DFT results

Compound  Space group  System  Functional  Result  experiment
SnNi<sub>9</sub>Ta<sub>2</sub>  P4/mmm  -  r²SCAN  volume magnetization μ<sub>0M</sub> 0.076 T; spin polarization P at the Fermi energy 7 %  -
Pb<sub>4</sub>VO<sub>8</sub>B  P2<sub>1</sub>/c  -  r²SCAN  number of electrons in occupied 2p states per B atom 1.0; occupied B 2p band centre relative to the VBM -4.51 eV; number of electrons in occupied 2p states per O atom 4.9; occupied O 2p band centre relative to the VBM -2.61 eV  -
Be<sub>2</sub>CuSrF<sub>8</sub>  C2/m  -  r2SCAN shifted to the HSE06 gap  refractive index along the b axis at 589 nm 1.38; refractive index (589 nm, 25° from c) 1.39; n (λ = 589 nm, E at 31° to a) 1.40  -
Ba<sub>4</sub>OSe<sub>3</sub>  Pmm2  -  r2SCAN+rVV10 shifted to the HSE06 gap  photon energy hν at the 1 per micron onset of direct absorption 2.98 eV; computed E<sub>onset</sub> − E<sub>g</sub> 0.23 eV; photon energy hν at the 10 per micron onset of direct absorption 3.48 eV; α<sub>direct</sub> at λ = 589 nm 0.00 per μm; ideal PCE at 0.5 μm absorber thickness (direct transitions only) 4.8 %  -
RaTiB<sub>2</sub>O<sub>6</sub>  R-3m  -  r²SCAN  computed minimum direct band gap 2.57 eV; computed band gap in the presence of spin-orbit coupling 2.57 eV  -
AuSb2Se  C2/m  -  r²SCAN  number of electrons in occupied 4p states per Se atom 4.3; barycentre of the filled part of the Se 4p band referenced to the Fermi energy -3.47 eV  -
RhPt<sub>2</sub>Te<sub>6</sub>  P-31m  -  r2SCAN+rVV10  average Bader volume per Pt atom 21.0 Å³; average Bader volume per Rh atom 17.9 Å³; average Bader volume per Te atom 26.9 Å³  -
Ru<sub>2</sub>CoMgC  P4/mmm  -  r²SCAN  volume-normalised absorption cross-section of a small spherical particle in water over 400–700 nm 15 μm²/μm³; volume-normalised absorption cross-section of a small spherical particle in water over 700–1350 nm 5.2 μm²/μm³  -
Eu<sub>2</sub>CaSbO<sub>6</sub>  P2<sub>1</sub>/c  -  r²SCAN  Ca 3d projected DOS at the Fermi level (states/eV per Ca atom) 0.010; Eu 5d projected DOS at the Fermi level (states/eV per Eu atom) 0.016; Eu 4f projected DOS at the Fermi level (states/eV per Eu atom) 5.00; Sb 5s projected DOS at the Fermi level (states/eV per Sb atom) 0.002; Sb 5p projected DOS at the Fermi level (states/eV per Sb atom) 0.004; O 2p projected DOS at the Fermi level (states/eV per O atom) 0.051  -
InFeNa<sub>2</sub>O<sub>4</sub>  P2/m  -  r2SCAN+U shifted to the HSE06 gap  n(0) 1.93; electronic contribution to the dielectric constant 3.72; optical constant n at 589 nm 1.99; birefringence Δn at long wavelengths 0.139; birefringence value (Δn) at λ = 589 nm 0.166; Abbe number V<sub>d</sub> 20  -
Zn<sub>3</sub>Cs<sub>2</sub>S<sub>4</sub>  Ibam  -  r2SCAN+rVV10  shear elastic modulus 20.7 GPa; E 52.0 GPa; Poisson's ratio σ 0.26; theoretical density 4.34 g/cm^3; bulk modulus −V(∂P/∂V) 35.5 GPa; universal anisotropy index A^U 0.19  density 4.22 g/cm³ (Cs2Mn3S4 type, directly measured density)
NpU<sub>2</sub>Cs<sub>3</sub>Se<sub>9</sub>  P-3m1  237Np Mössbauer spectrum  r2SCAN+rVV10  Np Mössbauer isomer shift with respect to NpAl<sub>2</sub> -3 mm/s  -